Task: estimate the vdW-DF3-opt2 result for a (010)-oriented surface of Sc2Ni2Si [C2/c] (thickness t = 10.0 Å).
Answer: near-Fermi-level density of states (DOS, window half-width ≈ 0.2 eV) 0.761 states/eV per atom

Q: What does r2SCAN meta-GGA give for a (101)-oriented surface of HfPd4Zn5 [P4/mmm] (thickness t = 6.0 Å)?
A: The near-Fermi-level density of states (DOS, window half-width ≈ 0.2 eV) is 0.520 states/eV per atom.

Task: estimate the r²SCAN+rVV10 result for a (010)-oriented surface of Sr2HfBiO6 [P21/c] (thickness t = 8.9 Å) (remark: doubtful: a missing or small moment may come from starting with too little spin, or none).
Answer: near-Fermi-level density of states (DOS, window half-width ≈ 0.2 eV) 0.205 states/eV per atom

Task: estimate the HSE06 hybrid DFT result for a (110)-oriented surface of TaPd [P4/mmm] (thickness t = 3.9 Å).
Answer: near-Fermi-level density of states (DOS, window half-width ≈ 0.2 eV) 0.695 states/eV per atom

Task: estimate the r2SCAN meta-GGA result for a (110)-oriented surface of YScPd2 [P4/mmm] (thickness t = 7.1 Å) (remark: doubtful).
Answer: near-Fermi-level density of states (DOS, window half-width ≈ 0.2 eV) 0.563 states/eV per atom

Task: estimate the HSE06 hybrid DFT result for a (010)-oriented surface of PdNiSn [P21/m] (thickness t = 9.4 Å).
Answer: near-Fermi-level density of states (DOS, window half-width ≈ 0.2 eV) 0.387 states/eV per atom

Task: estimate the HSE06 hybrid DFT result for a (010)-oriented surface of HfZrCoSi2 [C2/m] (thickness t = 5.8 Å).
Answer: near-Fermi-level density of states (DOS, window half-width ≈ 0.2 eV) 0.554 states/eV per atom

Q: What does r2SCAN meta-GGA give for V4Co5 [I4/mmm]?
A: The near-Fermi-level density of states (DOS, window half-width ≈ 0.2 eV) is 1.097 states/eV per atom.

Q: What does DFT (PBEsol) give for the (010) surface of SrPt2In2 [C2/m] (8.8 Å film)?
A: The near-Fermi-level density of states (DOS, window half-width ≈ 0.2 eV) is 0.533 states/eV per atom.

Task: estimate the HSE06+D3(BJ) result for a sheet of Hf2TaS5Te [Cm] (2 layers).
Answer: near-Fermi-level density of states (DOS, window half-width ≈ 0.2 eV) 0.271 states/eV per atom

Q: What does DFT (PBEsol) give for the (11-20) surface of HfTaCN [R-3m] (6.3 Å film)?
A: The near-Fermi-level density of states (DOS, window half-width ≈ 0.2 eV) is 0.467 states/eV per atom.

Task: estimate the r2SCAN meta-GGA result for a (110)-oriented slab of Co4Cu (around 12 Å thick, {210} surface in the parent cubic setting, substitutional Pt on the outermost Co sites).
Answer: near-Fermi-level density of states (DOS, window half-width ≈ 0.2 eV) 0.817 states/eV per atom, near-E_F spin polarization -67.49 % and largest local magnetic moment (spin contribution) 2.138 Bohr magnetons

Q: What does OFR2 give for Rh2Pt5 [C2/m]?
A: The near-Fermi-level density of states (DOS, window half-width ≈ 0.2 eV) is 1.857 states/eV per atom.

Task: estimate the DFT (PBEsol) result for a (11-20)-oriented surface of ZrTiNb2N4 [P3m1] (thickness t = 7.5 Å).
Answer: near-Fermi-level density of states (DOS, window half-width ≈ 0.2 eV) 0.701 states/eV per atom

Q: What does r2SCAN meta-GGA give for a (100)-oriented surface of BaNbRhAs2 [I-4m2] (thickness t = 12.2 Å)?
A: The near-Fermi-level density of states (DOS, window half-width ≈ 0.2 eV) is 0.541 states/eV per atom.

Task: estimate the DFT (PBEsol) result for a (001)-oriented slab of Mg5TiIr6 (around 13 Å thick, {110} surface in the parent cubic setting).
Answer: near-Fermi-level density of states (DOS, window half-width ≈ 0.2 eV) 0.547 states/eV per atom

Task: estimate the HSE06 hybrid DFT result for a (101)-oriented surface of Ti4Ru5Si [P4/mmm] (thickness t = 11.9 Å).
Answer: near-Fermi-level density of states (DOS, window half-width ≈ 0.2 eV) 0.172 states/eV per atom

Q: What does HSE06 hybrid DFT give for the (010) surface of TaRuSi [P21/m] (3.7 Å film)?
A: The near-Fermi-level density of states (DOS, window half-width ≈ 0.2 eV) is 0.538 states/eV per atom.

Task: estimate the MS-B86bl result for NdCu2In [Fm-3m].
Answer: near-Fermi-level density of states (DOS, window half-width ≈ 0.2 eV) 2.075 states/eV per atom, ⟨v_F⟩ 1.355 10⁵ m/s, near-E_F spin polarization 70.96 % and largest local magnetic moment (spin contribution) 2.933 Bohr magnetons

Q: What does DFT (PBEsol) give for a (10-10)-oriented surface of Y2Co3Ge [P63/mmc] (thickness t = 9.0 Å)?
A: The near-Fermi-level density of states (DOS, window half-width ≈ 0.2 eV) is 1.281 states/eV per atom, the near-E_F spin polarization is -29.15 % and the largest local magnetic moment (spin contribution) is 1.028 Bohr magnetons.

Q: What does r2SCAN meta-GGA give for a (100)-oriented surface of YRhPO [P4/nmm] (thickness t = 7.8 Å)?
A: The near-Fermi-level density of states (DOS, window half-width ≈ 0.2 eV) is 0.201 states/eV per atom.

Task: estimate the HSEsol result for a (101)-oriented surface of MgHf2Ir3 [P4/mmm] (thickness t = 15.0 Å).
Answer: near-Fermi-level density of states (DOS, window half-width ≈ 0.2 eV) 0.265 states/eV per atom

Task: estimate the r²SCAN+SOC result for a (100)-oriented surface of Np2Pt2In [P4/mbm] (thickness t = 3.8 Å).
Answer: near-Fermi-level density of states (DOS, window half-width ≈ 0.2 eV) 0.814 states/eV per atom, largest local magnetic moment (spin contribution) 3.899 Bohr magnetons and maximum magnitude of the site-projected orbital moment 1.410 Bohr magnetons

Q: What does HSE06 hybrid DFT give for a (11-20)-oriented surface of RuNi2Cu2 [R-3m] (thickness t = 5.1 Å)?
A: The near-Fermi-level density of states (DOS, window half-width ≈ 0.2 eV) is 0.455 states/eV per atom.

Q: What does HSE06 hybrid DFT give for a (001)-oriented surface of TiWSi [Pnma] (thickness t = 8.0 Å)?
A: The near-Fermi-level density of states (DOS, window half-width ≈ 0.2 eV) is 0.400 states/eV per atom.

Task: estimate the r²SCAN+SOC result for the (11-20) surface of La2Au6Al [P-3m1] (12.5 Å film).
Answer: near-Fermi-level density of states (DOS, window half-width ≈ 0.2 eV) 0.430 states/eV per atom

Q: What does HISS give for the (110) surface of ZrTiCoPd [P4mm] (4.2 Å film)?
A: The near-Fermi-level density of states (DOS, window half-width ≈ 0.2 eV) is 0.836 states/eV per atom.

Task: estimate the DFT (PBEsol) result for a (100)-oriented surface of CaGa4 [I4/mmm] (thickness t = 8.6 Å).
Answer: near-Fermi-level density of states (DOS, window half-width ≈ 0.2 eV) 0.394 states/eV per atom

Task: estimate the N12 result for the (10-10) surface of Ti2TaC2N [P-3m1] (10.6 Å film).
Answer: near-Fermi-level density of states (DOS, window half-width ≈ 0.2 eV) 0.397 states/eV per atom

Q: What does r2SCAN meta-GGA give for a (11-20)-oriented surface of NaCu4S4 [P-3m1] (thickness t = 5.6 Å)?
A: The near-Fermi-level density of states (DOS, window half-width ≈ 0.2 eV) is 0.323 states/eV per atom.

Q: What does HSE06 hybrid DFT give for a (110)-oriented surface of Ti3NbRu4 [P4/mmm] (thickness t = 8.7 Å)?
A: The near-Fermi-level density of states (DOS, window half-width ≈ 0.2 eV) is 0.467 states/eV per atom.

Q: What does HISS give for a (110)-oriented surface of Sc3ZnN [Cmcm] (thickness t = 9.4 Å)?
A: The near-Fermi-level density of states (DOS, window half-width ≈ 0.2 eV) is 0.531 states/eV per atom.